First-principles data

MoO2Cl2* + Si* -> MoO2Cl* + SiCl* on Mo (321) by RPBE//rev-vdW-DF2 → activation energy Ea (reference: reactants adsorbed separately) 0.98 eV
the reaction CH3C(O)NCH* + O* → CH3C(O)NC* + OH* on Ru(10-15) by RPBE//rev-vdW-DF2 → activation energy Ea (reference: reactants adsorbed separately) 1.53 eV